DFT results

orthorhombic Cr2MnGaN in Pmm2, #25 by r²SCAN => second-order elastic constant C11 223 GPa, second-order elastic constant C12 39.7 GPa, second-order elastic constant C13 63.5 GPa, second-order elastic constant C22 221 GPa, second-order elastic constant C23 52.1 GPa, second-order elastic constant C33 245 GPa
Mn2FeNi9 in P4/mmm by r²SCAN => second-order elastic constant C11 280 GPa, second-order elastic constant C12 156 GPa, second-order elastic constant C13 157 GPa, second-order elastic constant C33 279 GPa, second-order elastic constant C44 149 GPa, second-order elastic constant C66 148 GPa